DFT results

With WC, we obtain for the (11$\bar{2}$0) facet of AlScN$_{2}$ in R$\bar{3}$m (thickness t = 4.5 Å) an electron affinity of 3.29 eV.

With LDA, we obtain for the (11-20) surface of CdHgSSe in R3m (6.4 Å film) an ionization energy of 5.78 eV.